the aqueous cleavage of the Si-N bond of Si(NHSiH3)(NH2)2-NH2 (a cluster model of silicon nitride) by HF with H3PO4, 3 further explicit waters, etchant at 1 mol/L, its parts already together, associative path by ωB97M-V/SMD//B3LYP-D4 (remark: this method missed its lab check) → electronic energy change from the isolated reactants to intermediate 3 (adduct) -206.5 kJ mol⁻¹, electronic energy of the fourth transition state relative to the separated reactants (Si-O breaks and H transfer) -120.4 kJ/mol, electronic energy change from the separate reactants to the fourth intermediate (adduct) -179.0 kJ mol⁻¹, ΔE_elec of TS5 (Si-N bond rupture) relative to infinitely separated reactants -118.2 kJ mol⁻¹, electronic energy ΔE of the product complex referenced to the free reactants -220.2 kJ mol⁻¹
aqueous-phase scission of the silicon–nitrogen bond in Si(CH₃)₂(NH₂)-NHSiH₃ (a molecular model for SiCN) by the H₂F₃⁻ ion, 3 further explicit waters, etchant at 1 mol/L, associative path by ωB97M-V/SMD//B3LYP-D4 (remark: this method missed its lab check) → electronic energy change from the isolated reactants to intermediate 3 (adduct) -118.8 kJ mol⁻¹, electronic energy of the fourth transition structure (breaking of the Si–N bond) measured from the reactants at infinite separation -108.3 kJ mol⁻¹, electronic energy ΔE of the product complex referenced to the free reactants -145.1 kJ mol⁻¹
aqueous oxidation of the Si-Si bond of SiF3-SiF3 (a cluster model of silicon) by peracetic acid, 3 further explicit waters, etchant at 1 mol/L, multistep oxidation by ωB97M-V/SMD//B3LYP-D4 (remark: this method missed its lab check) → electronic energy of the third intermediate relative to the separated reactants (with the bond whole) -80.8 kJ/mol, electronic energy of the fourth intermediate relative to the separated reactants (with the bond whole) -80.4 kJ/mol, electronic energy of the fifth transition state relative to the separated reactants (2 Si-O bonds form, Si-Si breaks and O-O breaks) -58.8 kJ/mol, electronic energy ΔE of the product complex referenced to the free reactants -673.3 kJ mol⁻¹
the aqueous cleavage of the Hf-O bond of Hf(OH)3-OHf(OH)3 (a cluster model of HfO2) by HO2⁻ (keeping its O-O bond), 3 further explicit waters, etchant at 1 mol/L, a path on which the metal first binds the new group by ωB97M-V/SMD//B3LYP-D4 (remark: this method missed its lab check; includes the metal's uptake of water; the metal may hold too few waters; forms with a further bridge, which can be much lower, were left out) → electronic energy of the third intermediate relative to the separated reactants, with the bond whole and a new group other than water on the metal -238.1 kJ mol⁻¹, electronic energy of the fourth transition structure (breaking of the Hf–O bond) measured from the reactants at infinite separation -186.4 kJ mol⁻¹, electronic energy ΔE of the product complex referenced to the free reactants -193.3 kJ mol⁻¹